Calculated properties

Compound & Space group & Case & Functional & Remark & Result \\
\hline
Mg2ZnCdO4 & P-4m2 & +1% uniaxial strain along [110] & RPBE & - & strain energy 0.237 meV per atom; tension-positive uniaxial stress 0.567 GPa \\
InAl2P3 & Pmm2 & -3.6% biaxial strain in the (010) plane, other dimensions held & DFT-PBE & - & strain energy 35.13 meV per atom; avg. in-plane stress (+ = tension) -7.409 GPa \\
orthorhombic TiVO4 & #65 & uniaxial strain ε = +4.5% along [001] & PET-OMat-S (machine-learned potential) & - & strain energy 16.18 meV per atom; tension-positive uniaxial stress 11.07 GPa \\
FeCoNi2B2 & Fmm2 & +2.4% uniaxial strain along [010], other dimensions held & SevenNet-l3i5 (machine-learned potential) & - & strain energy 6.243 meV per atom; tension-positive uniaxial stress 9.097 GPa \\
Au2BiAsO8 & C2 & +2% uniaxial strain along [100] & DFT-PBE & - & strain energy 0.742 meV per atom; tension-positive uniaxial stress 0.654 GPa \\
GeSc2SeTe3 & Imm2 & +1.6% uniaxial strain along [010] & DFT-PBEsol & - & strain energy 2.508 meV per atom; tension-positive uniaxial stress 2.000 GPa \\
monoclinic ordered W0.25Mo0.75O3 & #6 & +1.2% (001) biaxial strain & rVV10 & - & strain energy 2.681 meV per atom; avg. in-plane stress (+ = tension) 2.669 GPa \\
CoPtNi & Imm2 & +2% biaxial strain in the (001) plane & EAM (force field) & - & strain energy 7.976 meV per atom; avg. in-plane stress (+ = tension) 5.316 GPa \\
hexagonal diamond silicon & #194 & -1.5% (0001) biaxial strain & SCC-DFTB (tight binding) & - & strain energy 6.579 meV per atom; avg. in-plane stress (+ = tension) -3.522 GPa \\
orthorhombic ordered Sn0.2Si0.3Ge0.5 & #44 & uniaxial strain ε = -1.5% along [010] & DFT-r2SCAN & - & strain energy 2.388 meV per atom; tension-positive uniaxial stress -2.039 GPa \\
trigonal In3P2Sb & #156 & -2% (0001) biaxial strain & DFT-PBEsol & - & strain energy 9.334 meV per atom; avg. in-plane stress (+ = tension) -2.475 GPa \\
germanium selenide (GeSe) & - & sheet, biaxially strained in plane by +3% & DFT-PBEsol & - & strain energy 13.27 meV per atom; average in-plane stress σ2D (+ tensile, − compressive) 1.730 N/m \\
β-tridymite silica & - & uniaxial strain ε = -0.8% along [0001] & non-SCC DFTB (tight binding) & - & strain energy 0.694 meV per atom; tension-positive uniaxial stress -1.703 GPa \\
rhombohedral ordered Sc0.6Al0.4N & #166 & +1% (11-20) biaxial strain & SevenNet-0 (machine-learned potential) & - & strain energy 2.661 meV per atom; avg. in-plane stress (+ = tension) 4.120 GPa \\
rutile-type zirconia & #136 & -1.2% (100) biaxial strain & DFT-PBE & - & strain energy 3.549 meV per atom; avg. in-plane stress (+ = tension) -3.441 GPa \\
alpha-tin monoxide & #129 & +1% (001) biaxial strain & vdW-DF & doubtful: it relaxed to a cell whose proportions differ from the given one's by over 8% & strain energy 1.682 meV per atom; avg. in-plane stress (+ = tension) 1.271 GPa \\
tetragonal RuNiAl4 & #139 & -0.5% (001) biaxial strain & PET-OMat-S (machine-learned potential) & - & strain energy 0.699 meV per atom; avg. in-plane stress (+ = tension) -1.388 GPa \\
monoclinic scandium tantalate (ScTaO4) & #4 & uniaxial strain ε = +0.5% along [100] & PET-MAD-S 1.6 (machine-learned potential) & - & strain energy 0.226 meV per atom; tension-positive uniaxial stress 1.336 GPa \\
Ta2Nb4AsP5 & Cm & +2% uniaxial strain along [010], other dimensions held & PET-MAD-S 1.6 (machine-learned potential) & - & strain energy 5.669 meV per atom; tension-positive uniaxial stress 5.571 GPa \\
orthorhombic TiPtSi & #62 & -1.2% (100) biaxial strain & MACE-MPA-0 (machine-learned potential) & - & strain energy 4.502 meV per atom; avg. in-plane stress (+ = tension) -4.020 GPa \\
orthorhombic ordered Ta0.5Nb0.5VN2 & #25 & +2% (001) biaxial strain & PET-OMat-S (machine-learned potential) & - & strain energy 18.00 meV per atom; avg. in-plane stress (+ = tension) 14.11 GPa \\
hcp iron & - & uniaxial strain ε = -1.5% along [11-20] & EAM (force field) & - & strain energy 0.178 meV per atom; tension-positive uniaxial stress -0.334 GPa \\
monoclinic ordered Sn0.75Ge0.25O & #8 & uniaxial strain ε = +2% along [001] & rev-vdW-DF2 & - & strain energy 0.743 meV per atom; tension-positive uniaxial stress 0.565 GPa \\
orthorhombic ordered In0.8Ga0.2Sb & #44 & uniaxial strain ε = -2.4% along [001] & DFT-PBE & - & strain energy 2.308 meV per atom; tension-positive uniaxial stress -0.858 GPa \\
tetragonal LaYAl2O6 & #123 & +3% (001) biaxial strain & PW91 & - & strain energy 20.47 meV per atom; avg. in-plane stress (+ = tension) 10.06 GPa \\
platinum disulfide (PtS2) & - & sheet, biaxially strained in plane by +2% & PET-OMAD-S (machine-learned potential) & - & strain energy 8.132 meV per atom; average in-plane stress σ2D (+ tensile, − compressive) 1.741 N/m \\
trigonal TiCoNi2Al2 & #156 & under biaxial strain of +3% in the (0001) plane, other dimensions fixed & EAM (force field) & - & strain energy 15.59 meV per atom; avg. in-plane stress (+ = tension) 5.140 GPa \\
cubic thallium hexachlorostannate (Tl2SnCl6) & #225 & under biaxial strain of -3.6% in the (001) plane, other dimensions fixed & DFT-PBEsol & - & strain energy 10.54 meV per atom; avg. in-plane stress (+ = tension) -1.994 GPa \\
HfZr2VN4 & Pmm2 & +1.2% uniaxial strain along [010] & PET-OMat-S (machine-learned potential) & - & strain energy 2.203 meV per atom; tension-positive uniaxial stress 5.115 GPa \\
hexagonal-diamond germanium & - & sheared by +1.2% between the [11-20] and [0001] axes & DFT-PBEsol & - & strain energy 0.375 meV per atom; shear stress 0.434 GPa \\
B20 nickel monosilicide & - & uniaxial strain ε = -1.5% along [110] & SevenNet-0 (machine-learned potential) & - & strain energy 0.669 meV per atom; tension-positive uniaxial stress -1.210 GPa \\
zinc-blende aluminum arsenide & - & -1% (001) biaxial strain & LAK & - & strain energy 1.892 meV per atom; avg. in-plane stress (+ = tension) -1.286 GPa \\